{"formula": "TiZrS6", "sg": "Pm", "case": "+3.6% shear strain between [010] and [001]", "xc": "HSE06+D3(BJ)", "remark": "without LO-TO splitting", "top optical phonon [cm⁻¹]": 592}
{"formula": "zirconium germanate", "sg": "I41md", "xc": "MS1", "mean electron mass [electron masses]": 0.38}
{"formula": "GaMn2Si", "sg": "P4/mmm", "xc": "optPBE-vdW", "net moment [μB per atom]": 1.05}
{"formula": "Al2SiTe", "sg": "I-42d", "xc": "DFT-r2SCAN", "lowest optical phonon at the zone centre (negative if imaginary) [cm⁻¹]": 81.06, "mean lattice thermal conductivity at 300 K [W/(m K)]": 15.61, "lattice thermal conductivity across the c axis at 300 K [W/(m K)]": 15.66, "lattice thermal conductivity along the c axis at 300 K [W/(m K)]": 15.51, "mean lattice thermal conductivity at 300 K with a single isotope of each element [W/(m K)]": 16.41}